DFT results

At the one-shot HSE06 on r²SCAN+rVV10 orbitals and geometries level, a slab model of the monoclinic HfO$_2$ (011) surface (P21/c, free-standing, 16 cation layers) (bare surfaces) (remark: not checked against measurements; the k-mesh can miss a band edge) shows an electron affinity (from the bulk band edge, mean of both faces) of 1.33 eV. According to r²SCAN+rVV10, a slab model of the monoclinic Hf$_{0.5}$Zr$_{0.5}$O$_2$ (111) surface (P21/c, free-standing, 3 cation layers) (Hf and Zr ordered in alternating planes, 4 × (O → 2 F) per face per 49 Å² surface cell) (remark: not checked against measurements; the k-mesh can miss a band edge) has an electron affinity (from the bulk band edge, mean of both faces) of 5.67 eV. At the one-shot HSE06 on r²SCAN+rVV10 orbitals and geometries level, a slab model of the monoclinic ZrO$_2$ (100) surface (P21/c, free-standing, 6 cation layers) (both surfaces substituted, each with 1 × (3 O → 2 N) per 28 Å²) (remark: not checked against measurements; the k-mesh can miss a band edge) shows an electron affinity (from the bulk band edge, mean of both faces) of 1.34 eV.